DFT results

reaction Hf(Cp)* → Hf(cyclo[CCHCHCHCH])* + H* on Hf/N-terminated HfN(100); harmonic transition-state theory on rev-vdW-DF2 (remark: this method missed its lab check on barriers); log10(k_1/s⁻¹), forward step, T = 200 °C 1.4; log10(k_1/s⁻¹), forward step, T = 300 °C 3.3; log10(k_1/s⁻¹), forward step, T = 400 °C 4.7; log10(k_rev/s⁻¹) at 300 °C, per site at unit coverages 2.0
clean Au(100) surface after uptake of 3.0 I atoms/nm², 1.34 nm² cell; r²SCAN+rVV10 (remark: from a provisional projection); initial-state average ICOHP of the back bonds to Au left unbroken, for surface Au that gains 1 added I neighbors -0.71 eV; mean ICOHP of the intact Au–Au back bonds after modification, for surface Au bonded to 1 added I -0.64 eV
bare (111)-oriented silver surface, ordered monolayer of the amine C18H39N (R-NH2 → RNH2*, R = octadecyl), 3.97 molecules per nm², 2 per cell; optB88-vdW on rev-vdW-DF2 geometries (remark: not checked against measurements; not every molecule is bonded to the surface); monolayer formation energy per molecule from the uncoated substrate and the vapor (negative values favorable) -2.58 eV
boron monoarsenide (BAs) in No. 216, Sb substituting for B at the (111) coherent twin boundary, a rotation twin, charge 0; PBEsol on rescaled r²SCAN geometries (VASP) (remark: not checked against measurements); E_seg at the site nearest the fault plane, negative for binding 0.006 eV; ΔE_seg (most favorable site near the fault, negative = segregation favored) -0.364 eV
Al(N(CH3)2)3 adsorbed on Al/Cu-terminated η2-CuAl(001) (axes b < c < a); rev-vdW-DF2; d(Al_ads–Cu_surf), shortest 2.42 angstrom; minimum Al(ads)-Al(surf) bond distance 2.80 angstrom; d(N_ads–Al_surf), shortest 2.01 angstrom; max. Al-N bond length (adsorbate) 2.01 angstrom; max. C-N bond length (adsorbate) 1.48 angstrom
alpha-germanium, vacancy next to the vacancy (V_Ge–V_Ge), in its lowest form at each charge; HSE06 hybrid DFT (remark: the spin is unsure); P_min (q = 0), lowest principal value of the elastic dipole tensor P_ij (P > 0 for expansion) -17.3 eV; median of the three elastic dipole tensor eigenvalues for the defect with charge 0 (positive when the crystal tends to expand) -17.3 eV; maximum eigenvalue of the elastic dipole tensor P_ij for q = 0 (positive = expansive) -1.1 eV
C substituting for O, with H added, near the a-Al2O3/a-In3GaZn2O8 interface, 2.3 Å into the amorphous In3GaZn2O8 from interface 1; r2SCAN meta-GGA (remark: one site in one model; includes a wider rearrangement of the stack; an unsure charge correction; the passivant doesn't stay bonded at the defect; its depth differs with its charge; not checked against measurements); passivation energy with respect to molecular H2 for E_F at midgap of amorphous In3GaZn2O8 (exothermic < 0) -1.39 eV
S diffusion into the Sc-terminated ScSi(010) surface, axes c < a < b, 1.7 S atoms/nm², from its most stable site on the surface to that up to 2.15 Å deep; r²SCAN+rVV10 + harmonic transition-state theory on rescaled rev-vdW-DF2 geometries and vibrations (remark: not checked against measurements; run without spin, though it may be magnetic; a whole plane shifted sideways, so it may depend on the slab's size; a lower route may have been missed; the saddle leads to a state with a displaced host atom); common logarithm of the first-order rate constant (s⁻¹) at 200 °C -31.9; common logarithm of the first-order rate constant (s⁻¹) at 300 °C -24.3; common logarithm of the first-order rate constant (s⁻¹) at 400 °C -18.9
polar Pca2₁ Hf0.5Zr0.5O2 containing Ho on 6.25% of cation sites together with compensating O-site vacancies on 1.56% of O sites, stress-free, one quasi-random Hf15Zr15Ho2O63 cell, uniform polarization reversal through the tetragonal structure; DFT (PBEsol) (remark: not checked against measurements); ferroelectric switching energy barrier 44.1 meV per formula unit; energy of the switched state referenced to the as-built state, dopants staying on the same sites 14.7 meV per formula unit; P_s along c (ΔP/2) 49.5 μC/cm2
alpha-gallium mononitride, Fe substitutional on Ga next to a Ge substitutional on Ga (Fe_Ga–Ge_Ga), charge 0, spin 2, about C1 symmetry, nucleus: N with 1 Ge at 1.83 Å, 2 Ga at 1.95 Å and 1 Fe at 2.10 Å, 2.1 Å from the atom with the most spin; HSE06 hybrid DFT; isotropic hyperfine parameter A_iso of ¹⁴N 2.90 MHz; dipolar hyperfine coupling T of ¹⁴N (A∥ = A_iso + 2T) 0.57 MHz; ¹⁴N quadrupole coupling constant e²qQ/h -1.79 MHz; EFG asymmetry parameter η 0.86; spin-up minus spin-down electron count in the atom's Voronoi cell 0.048 electrons; spin-up minus spin-down s occupation in the atom's PAW sphere 0.004 electrons
reaction MoH2Cp2* → MoH2(cyclo[CCHCHCHCH])(Cp)* + H* on Mo(110); harmonic transition-state theory on RPBE//rev-vdW-DF2 (remark: an adsorbate's ring lies on the surface, and has nearly left its metal; it probably has a faster way to split); log10(k_1/s⁻¹), forward step, T = 200 °C 3.8; log10(k_1/s⁻¹), forward step, T = 300 °C 5.4; log10(k_1/s⁻¹), forward step, T = 400 °C 6.6; log10(k_rev/s⁻¹) at 300 °C, per site at unit coverages -3.2
Mg_i in amorphous La2O3, charge +2, mean over cells; PBEsol on r²SCAN geometries (remark: not checked against measurements; a learned potential made the glass; may be too low, as a lower state was found; a lower path may be missing); migration barrier over 10 Å from the lowest-energy site 3.12 eV
hydroxylated monoclinic ZrO2(-111), with 2.3 terminal OH, 2.3 bridging OH and 2.3 H2O per nm², surface Zr atom (bonded to 6 O, and to N of the adsorbate; 1.9 Å below the adsorbate-free surface's top heavy atom) beside the adsorbed product of the step O-H* + Hf(NEtMe)4 → O-Hf(NEtMe)3* + HNEtMe, coverage 0.75 per nm²; PBEsol ΔSCF on r²SCAN+rVV10 geometries (remark: its lab check passed, but had no case like this; its calibration, in a metal, may not carry over; the product may have lower forms; less sure for a transition metal in a compound); E_B(Zr 3d5/2) (adsorbate-free surface E_vac = 0, calibrated to one experimental line) 185.85 eV
RuTi in No. 221, Cr diffusing by the vacancy mechanism, on Ti's site, paired with a vacancy of Ti; r2SCAN meta-GGA; Bader charge of Cr in the lowest-energy configuration 0.77 e; m_Cr, lowest-energy state 2.32 μ_B; relaxation volume Ω_rel of the lowest-energy state -8.4 Å3; d_min(Cr-Ru) in the lowest-energy configuration 2.60 angstrom; d_min(Cr-Ti) in the lowest-energy configuration 3.02 angstrom
the first intermediate in the aqueous cleavage of the Si-N bond of Si(NH2)2F-N(SiH3)2 (a cluster model of silicon nitride) by HO2⁻ (keeping its O-O bond), 3 further explicit waters, etchant at 1 mol/L, associative path; at this point: adduct; B3LYP-D4/C-PCM; internuclear distance of the scissile Si–N bond to the leaving group 1.773 angstrom; new Si–O bond length 1.794 angstrom; angle of the new bond relative to the bond to the leaving group 94 degrees
titanium monosilicide (TiSi) in No. 62, Os substitutional on Ti (Os_Ti); optB86b-vdW on r²SCAN geometries (remark: not checked against measurements); solution energy of Os relative to bulk Os and bulk Ti 2.13 eV
corundum (aluminum(III) oxide), C substitutional on Al next to a Si substitutional on Al (C_Al–Si_Al), in its lowest form at each charge; HSE06 hybrid DFT (remark: the supercell may bias an open shell's anisotropy; a charge isn't stable at this strain; not checked against measurements); change in defect formation energy at +2% biaxial strain in the (001) plane for charge state +1, with the Fermi level at the VBM 651 meV
hafnium zirconate (HfZrO4) in No. 7, C substitutional on O next to a Ta substitutional on Hf (C_O–Ta_Hf), polar orthorhombic phase, Hf and Zr in alternate (001) planes, charge -3, at a 4-fold site of O, C1 symmetry, atom: the defect's C, with 1 Ta, 2 Zr, 1 Hf and 1 O as neighbours; r2SCAN meta-GGA; largest wavenumber from the one-atom partial Hessian (rest of the lattice frozen) 809 1/cm; single-atom vibrational frequency along the axis of intermediate stiffness with all other atoms frozen 670 1/cm; Einstein-oscillator wavenumber ν̃_E for one atom vibrating along its axis of smallest force constant in an otherwise rigid lattice 628 1/cm
Ir(MeCp)(cod) adsorbed on Ir(100), cod: 1,5-cyclooctadiene; optB88-vdW//rev-vdW-DF2 (remark: the same calculation in rev-vdW-DF2 missed its lab check); energy of adsorption (negative = exothermic) -1.71 eV; formation energy (reference species: Ir(s), CH4(g), H2(g)) 13.07 eV
one H2 molecule on free-standing monolayer 1H-MoTe2 with a single Te vacancy in the top face, in its physisorption well on the upper side; r²SCAN+rVV10 (remark: the molecule can also react with the sheet); height of its centre of mass above the sheet's mid-plane 3.96 Å; lateral COM distance from the defect centre 0.02 angstrom; tilt angle of the molecule with respect to the normal of the sheet 7 degrees; sum of the net atomic Bader charges in the molecule -0.02 e; minimum molecule–sheet distance d(H_mol–Te_sheet) 3.78 angstrom; molecular H-H bond length 0.746 angstrom
amorphous hydrogenated silicon carbonitride (a-SiCN:H) containing 21 at.% hydrogen (Si46N32C26H28 model), reaction Si-N + H2 → Si-H + H-N of one molecule with one Si-N bond, at one 1.74 Å bond picked as typical, with the attacked Si bonded to 2 N and 2 C, and the leaving N to 3 Si at angles of 90° and 129° to the bond; r²SCAN on r²SCAN+rVV10 geometries (remark: the same calculation in r2SCAN+rVV10 missed its lab check on reaction energies; the glass is a bond-switching model; other bonds change too; this glass's gap and easiest reactions may be those of defects; the attacked bond doesn't fully break); reaction energy relative to the gas-phase molecule and the pristine glass (negative = exothermic) 1.69 eV
first transition state in the aqueous oxidation of the Si-Ge bond of Si(OH)2-Ge on an edge of a ten-atom cage cut from silicon and capped with H, as on a (100) face, with Si elsewhere (a cluster model of SiGe) by HO2⁻, 3 further explicit waters, etchant at 1 mol/L, multistep oxidation; at this point: Si-O forms; B3LYP-D4/C-PCM; internuclear distance of the scissile Si–Ge bond to the leaving group 2.425 angstrom; abs(ν_imag) 59 1/cm; forming Si–O bond distance 2.561 angstrom; ∠(incoming group···central atom–leaving group) 174 degrees
a-InGaZnO (In:Ga:Zn = 4:1:1), O atom (bonded to 3 In and 1 Ga at 1.87 to 2.33 Å), defect-free, quenched sample 6; r²SCAN with semicore states (remark: such values missed their lab check; a learned potential made the glass); ¹⁷O QCC (C_Q) 2.66 MHz
substitutional S on the Si site with added H near the Si3N4/Si(001) interface, 3.3 Å into the Si from interface 1; r2SCAN meta-GGA (remark: one site in one model; shallow levels aren't counted; includes a wider rearrangement of the stack); charge state of lowest formation energy with E_F at the silicon valence band edge 1 e; stable defect charge at the n-type limit of the Si gap (E_F = E_CBM) -1 e